Calculated properties

Formula, System, Method, Remark, Result
an O vacancy with added H near the interface of amorphous HfO2 on amorphous Al2O3, 0.9 Å into the amorphous HfO2 from interface 1, HISS, one site in one model; includes a wider rearrangement of the stack; its depth differs with its charge; the same calculation in HSE06 missed its lab check, "ε(+1/-1) − E_VBM, a-HfO2 5.22 eV"
O interstitial near the amorphous HfO2/amorphous SiO2 interface, "in a-HfO2 1.0 Å from interface 2, nearest neighbours 2 Hf + 1 O when q = +2, 2 Hf + 1 Si when q = -2", TASK, one site in one model; the defect moves or rebonds away from this site; not converged with the cell's size; the same calculation in HSE06 missed its lab check, "ε(0/-2) − E_VBM, a-HfO2 1.45 eV"
V_Ga near the interface of HfO2 with the (110) face of GaAs, "distance 7.1 Å into GaAs from interface 2, (110) lower face of GaAs meeting HfO2, site coordinated by 4 As", HSE06 hybrid DFT, one site in one model; a metastable level; the defect moves or rebonds away from this site; this method missed its lab check, "ε(+1/0) − E_VBM, a-HfO2 4.03 eV; separation between the amorphous HfO2 conduction-band edge and the +1/0 trap level, E_C − E_t 1.53 eV; (+1/-1) charge transition level above the VBM of GaAs 0.45 eV; (0/-1) charge transition level above the VBM of GaAs 0.07 eV; E_CBM(GaAs) − ε(0/-1) 1.18 eV; ε(0/-1) − E_VBM, a-HfO2 3.27 eV"